{"formula": "Nb2PtNi", "sg": "P4/mmm", "xc": "r2SCAN", "mean atomic volume [Å³/atom]": 15.2}
{"formula": "SrVNiAs2", "sg": "I-4m2", "xc": "PBEsol", "mean atomic volume [Å³/atom]": 18.9}
{"formula": "KLiZrF6", "sg": "P312", "xc": "PET-MAD-S 1.6 (machine-learned potential)", "mean atomic volume [Å³/atom]": 15.9}
{"formula": "LiNi2Sb", "sg": "Fm-3m", "xc": "HSE06", "mean atomic volume [Å³/atom]": 13.0}